First-principles data

formula & system & method & remark & thermodynamic threshold (T = 0 K) [eV] \\
\hline
formation of the IrF$_2$Cl⁺/F⁻ ion pair in electron collisions with free IrF$_3$Cl molecules & - & B2GP-PLYP-D3(BJ)//ωB97X-D3(BJ) & not checked against measurements; a ground state's spin is unsure & 10.39 \\
dissociative electron capture by gaseous SnFBr$_3$ to give SnBr$_3$⁻ and atomic fluorine & - & B2GP-PLYP-D3(BJ)//ωB97X-D3(BJ) & not checked against measurements & 0.42 \\
the gas-phase dissociative ionization e⁻ + GeH2I2 → GeHI2 + H⁺ + 2 e⁻ & - & B2GP-PLYP-D3(BJ)//ωB97X-D3(BJ) & not checked against measurements & 16.72 \\
formation of the IrF$_2$Cl⁺/Cl⁻ ion pair in electron collisions with free IrF$_2$Cl$_2$ molecules & - & ωB97M-V//ωB97X-D3(BJ) & not checked against measurements; a ground state's spin is unsure & 9.33 \\
the gas-phase ion-pair formation e⁻ + CH2SiH3 → SiH2CH2⁺ + H⁻ + e⁻ & parent molecule: silylmethyl radical & CCSD(T)//ωB97X-D3(BJ) & not checked against measurements & 10.40 \\
gas-phase ion-pair formation e⁻ + Si(OH)(OEt) → Si(OEt)⁺ + OH⁻ + e⁻ & - & CCSD(T)//ωB97X-D3(BJ) & not checked against measurements & 9.64 \\
the gas-phase dissociative ionization e⁻ + GaCl2(AsH3) → GaCl2⁺ + AsH3 + 2 e⁻ & - & ωB97M-V//ωB97X-D3(BJ) & not checked against measurements & 8.44 \\
the gas-phase ion-pair formation e⁻ + Ir(C5Me5)(CO) → Ir(C5Me5)⁻ + CO⁺ + e⁻ & - & ωB97M-V//ωB97X-D3(BJ) & not checked against measurements; a ground state's spin is unsure & 16.10 \\
formation of the Ge(NH$_2$)$_3$⁺/H⁻ ion pair in electron collisions with free GeH(NH$_2$)$_3$ molecules & - & CCSD(T)//ωB97X-D3(BJ) & not checked against measurements & 8.80 \\
gas-phase dissociative ionization e⁻ + InMe(nBu) → In(nBu)⁺ + CH3 + 2 e⁻ & - & r2SCAN-D4//ωB97X-D3(BJ) & not checked against measurements & 7.81 \\
gas-phase dissociative ionization e⁻ + SiMe3I → SiMe3 + I⁺ + 2 e⁻ & - & ωB97M-V//ωB97X-D3(BJ) & not checked against measurements & 13.86 \\
gas-phase dissociative ionization e⁻ + GaMe2(OiPr) → GaMe2 + OiPr⁺ (rearranged) + 2 e⁻ & - & PBE0-D3(BJ)//ωB97X-D3(BJ) & not checked against measurements & 9.59 \\
gas-phase dissociative electron attachment e⁻ + HfI(NMe2)2 → HfI(NMe2) + NMe2⁻ & - & PBE0-D3(BJ)//ωB97X-D3(BJ) & not checked against measurements & 3.58 \\
the gas-phase dissociative ionization e⁻ + In(OMe)2 → In(OMe)⁺ + OCH3 + 2 e⁻ & - & r2SCAN-D4//ωB97X-D3(BJ) & not checked against measurements & 9.43 \\
dissociative ionization of gaseous GeH(OH)$_3$ by electron impact to give GeH(OH)$_2$ + OH⁺ + 2 e⁻ & - & PBE0-D3(BJ)//ωB97X-D3(BJ) & not checked against measurements & 17.29 \\
gas-phase ion-pair formation e⁻ + Ge(OMe)2 → Ge(OMe)⁺ + OCH3⁻ + e⁻ & - & ωB97M-V//ωB97X-D3(BJ) & not checked against measurements & 8.86 \\